Simulation summary

Crystal & Space group & System & Functional & Distance between B and its nearest neighbor N in the +2 charge state [Å] & Distance of the B atom from the lattice site, charge +2 [Å] & Distance between B and its nearest neighbor N in the +1 charge state [Å] & Distance of the B atom from the lattice site, charge +1 [Å] & Distance between B and its nearest neighbor N in the 0 charge state [Å] & Distance of the B atom from the lattice site, charge 0 [Å] \\
\hline
α-silicon nitride & P31c, No. 159 & boron incorporated on the nitrogen sublattice, Wyckoff 2a site, 3-fold coordinated by Si, mean neighbour distance 1.73 Å & DD-RSH-CAM & 1.55 & 0.83 & 1.63 & 0.73 & 1.73 & 0.63 \\